{"compound": "C2INO", "space_group": "#2", "system": "at 8 GPa", "method": "HSE06+D3", "volume [Å³/atom]": 15.0}